First-principles data

[r²SCAN+D3(BJ)-ATM] HfRuSi (Pnma, No. 62), (100) surface plane, 9.5 Å slab: WF = 4.8 eV
[SOGGA] U2N2Te (I4/mmm, No. 139), C-on-N substitution, 1 out of 10 (remark: doubtful: it includes the strain energy of another functional's geometry): substitutional energy = 2.7 eV
[r²SCAN+rVV10] FeAs2O (Pmc21, No. 26): lattice parameter along the a axis = 3.501 angstrom, b-axis lattice constant = 7.418 angstrom, length of lattice vector c = 5.890 angstrom
[HSE] TaWMo3N5 (P3m1, No. 156), Cr-on-W substitution, 1 out of 4 (remark: doubtful): net spin magnetisation per cell = 2.21 μ_B
[r²SCAN] YCoSi (P4/nmm, No. 129), Sc-on-Y substitution, 1 out of 8: spin polarization ratio near the Fermi energy = 10.02 %, max. atomic spin moment ms = 0.124 μ_B
[r²SCAN+D3(BJ)] Mn2CoO6 (P-31m, No. 162): max. atomic spin moment ms = 2.683 μ_B
[GGA-PBEsol] Mg2HfGa5 (I4/mmm, No. 139), (100) surface plane, 8.0 Å slab: D(E) averaged from about 0.2 eV below to about 0.2 eV above EF = 0.490 states/eV per atom
[r²SCAN] FePd2O6, 2D sheet: lattice parameter along the a axis = 5.209 angstrom, separation of the outermost nuclei along the surface normal = 1.924 angstrom
[HISS] IrCo2NiGa4 (R-3m, No. 166), (11-20) surface plane, 6.2 Å slab: D(E) averaged from about 0.2 eV below to about 0.2 eV above EF = 0.249 states/eV per atom, spin polarization ratio near the Fermi energy = 9.70 %, max. atomic spin moment ms = 1.874 μ_B
[r²SCAN] B2 RhIn, Ni-on-Rh substitution, dopant: Ni, 12.5%: D(E) averaged from about 0.4 eV below to about 0.4 eV above EF = 0.508 states/eV per atom
[MS0] La2Pd3Zn6 (P31m): D(E) averaged from about 0.4 eV below to about 0.4 eV above EF = 0.477 states/eV per atom
[PET-MAD-S 1.6 (machine-learned potential)] luzonite Cu3AsS4, Si-on-As substitution, 1 out of 4: substitutional energy = -2.1 eV
[GGA-PBEsol] Cd3Hg2Se5 (Cm, No. 8), neutral Se vacancy defect (site 3 of 3), 30-atom supercell, elemental reference states: ΔEf = 2.0 eV
[DFT-LDA] RuAsSe (P21/c), (001) surface, 8.5 Å film (remark: doubtful: it includes the strain energy of another functional's geometry): surface energy = 1.1 J m-2
[GGA-PBEsol] CaNi2Zn3 (P6/mmm, No. 191), Sn-on-Zn substitution (site 1 of 2), dopant: Sn, 11.1%: D(E) averaged from about 0.4 eV below to about 0.4 eV above EF = 0.518 states/eV per atom
[MS-B86bl] Y3Ru4Sb (C2/m, No. 12): volume per atom = 19 A^3/atom
[r²SCAN] cubic HfV2O7 (Pa-3, No. 205), In-on-vanadium substitution, 1 out of 8: calculated largest gap near EF = 2.182 eV, calculated energy gap between occupied and unoccupied states = 0.220 eV
[PBEsol+D3] MgCu2GeSe4 (I-42m, No. 121), (100) surface plane, 11.4 Å slab (remark: doubtful: it includes the strain energy of another functional's geometry): surface energy = 1.1 J m-2
[MACE-MPA-0+D3(BJ) (machine-learned potential)] In6P2AsSb3 (Pmm2, No. 25), neutral As antisite on the P site (site 2 of 2), 24-atom supercell, elemental reference states: ΔEf = -0.1 eV
[r²SCAN] SrCa3Pd4P4 (Pmm2): B0 = 85 GPa
[GAM] Cs4KH5 (R-3m, No. 166), (11-20) surface plane, 8.6 Å slab: IP = 3.0 eV
[HISS] CdI2 (R-3m, No. 166), 2D sheet, 3L: IP = 7.3 eV
[r²SCAN] Ti2Co2Ni2GaAl (P-4m2), neutral Co-on-Ti antisite (site 2 of 2), 32-atom cell: average nearest-neighbor outward relaxation at the defect site = -0.013 angstrom, maximum atomic displacement in the host lattice = 0.039 angstrom
[MACE-MPA-0 (machine-learned potential)] FeIr2Pd (R3m, No. 160): B0 = 260 GPa
[HSE] delafossite AgInO2 (R-3m, No. 166), Pt-on-In substitution, 1 out of 7: calculated largest gap near EF = 1.413 eV, calculated energy gap between occupied and unoccupied states = 0.000 eV [experiment: undoped AgInO2 (α, delafossite, R-3m): band gap 1.92 eV]
[DFT-LDA] NaAlSnPbO6 (R3, No. 146): volume per atom = 12 A^3/atom
[vdW-DF-C09] Cs2IrPdO6 (P-3m1, No. 164) (remark: not the ground state): max. atomic spin moment ms = 1.288 μ_B
[rev-vdW-DF2] MoVS4 (C2/m), sheet, 2 layers: cleavage energy = 0.4 J m-2
[MS1] Co8CuIrAl10 (P2/m, No. 10) (remark: doubtful: it includes the strain energy of another functional's geometry): formation enthalpy = -0.7 eV atom⁻¹
[DFT-LDA] Hf2Si (I4/mcm, No. 140), (100) surface plane, 9.8 Å slab (remark: doubtful: it includes the strain energy of another functional's geometry): surface energy = 3.0 J m-2
[PET-MAD-S 1.6 (machine-learned potential)] GaSb (R-3m, No. 166), neutral Ga antisite on the Sb site, Ga-rich environment, 28 atoms per supercell: ΔEf = 0.3 eV
[HISS] Ag4CuIn (P4/mmm, No. 123), (110) surface plane, 4.2 Å slab: calculated bandgap = 0.0 eV